DFT results

| compound | symmetry | case | theory | lattice volume expansion due to a single oxygen interstitial [Å3] | Δμ_tot of the cell upon incorporation of a single O atom [μB] |
|---|---|---|---|---|---|
| Ta₅ReSi₂ | No. 115 | Oᵢ | r2SCAN | 11.7 | 0.00 |